Computed values

Formula, System, Theory, Remark, Average bond length dav of Ca [angstrom], Shortest Ca bond length [angstrom], Ca-site ECoN, Maximum Ca displacement from the ideal position [angstrom], Average bond length dav of Sr [angstrom], Shortest Sr bond length [angstrom]
"CaO:Sr (rock salt, 1 Sr_Ca in 16 f.u.)", "stress-free, space group Im-3m", r²SCAN+rVV10, not checked against measurements, 2.396, 2.333, 6, 0.02, 2.469, 2.469
8-formula-unit SrTiO3 perovskite supercell with 2 Ca substituted for Sr and 2 Zr for Ti, "one quasi-random cell, stress-free, space group P1", r²SCAN+rVV10, not checked against measurements, 2.544, 2.340, 8, 0.36, 2.687, 2.450